Calculated properties

PBE+D3(BJ) predicts that SnZnO<sub>2</sub> in P4mm (lattice fixed to that of CdSnO<sub>2</sub>) has an average nearest-neighbor distance of 2.096 Å and an average distance from the Zn site to its 4 nearest neighbors of 2.041 Å. PBE predicts that SnCdSSe in P4/mmm (lattice fixed to that of PbSnSSe) has an average nearest-neighbor distance of 3.016 Å and an average distance from the Cd site to its 6 nearest neighbors of 3.020 Å.